{"formula": "Mg₂Pb₄TeSSe₄", "sg": "C2/m, #12", "xc": "LDA", "V/N [A^3/atom]": 25.3}